DFT results

- NaCaP3O9 in P-1, triclinic: r²SCAN elastic constant (C11) 171 GPa, elastic constant (C12) 32.3 GPa, elastic constant (C13) 35.8 GPa, elastic constant (C22) 101 GPa, elastic constant (C23) 33.5 GPa, elastic constant (C33) 87.0 GPa
- YCuGa2Al in I-4m2, tetragonal: r²SCAN elastic constant (C11) 171 GPa, elastic constant (C12) 51.8 GPa, elastic constant (C13) 57.3 GPa, elastic constant (C33) 195 GPa, elastic constant (C44) 70.1 GPa, elastic constant (C66) 58.2 GPa